First-principles data

chromium(II) sulfide in P42/mmc, no. 131 was studied in r2SCAN, where its hole mass in the heaviest direction equals 8.26 mₑ, its holes' distance to the next band at their edge equals 0.15 eV, its electrons' least distance to the next band, among the states near their edge equals 0.00 eV and its holes' least distance to the next band, among the states near their edge equals 0.00 eV.